Simulation summary

1. NiAs-type IrSn, pressurized to 1.5 GPa: optB86b-vdW density of states within about 0.2 eV of the Fermi energy 0.387 states/eV per atom, avg. Fermi velocity vF 7.851 10⁵ m/s
2. BaZrP2 in R-3m: DFT (LDA) density of states within about 0.2 eV of the Fermi energy 0.203 states/eV per atom, avg. Fermi velocity vF 5.488 10⁵ m/s
3. Ta4C2PS in P-6m2, in the unit cell of V4C2PS: HSEsol density of states within about 0.2 eV of the Fermi energy 0.283 states/eV per atom
4. Pt6AuSb in Fm-3m: SCAN+rVV10 density of states within about 0.2 eV of the Fermi energy 0.794 states/eV per atom
5. Sc2Fe3Ir in R-3m: PBEsol+SOC density of states within about 0.2 eV of the Fermi energy 0.946 states/eV per atom, maximum local spin moment 1.761 μ_B, maximum absolute local orbital moment 0.056 μ_B
6. Y4Ir3Pd in P4/mmm: PBEsol+SOC density of states within about 0.2 eV of the Fermi energy 0.503 states/eV per atom
7. V2Ta in P-3m1, in the unit cell of V2W: TM density of states within about 0.2 eV of the Fermi energy 1.484 states/eV per atom, avg. Fermi velocity vF 3.056 10⁵ m/s
8. Hf3CN2 in P-3m1: DFT (PBEsol) density of states within about 0.2 eV of the Fermi energy 0.270 states/eV per atom, second-order elastic constant C12 140.5 GPa, second-order elastic constant C13 162.9 GPa, second-order elastic constant C44 206.5 GPa, free-carrier plasma energy averaged over all directions 7.632 eV, Drude plasma frequency for light polarized in the basal plane 7.665 eV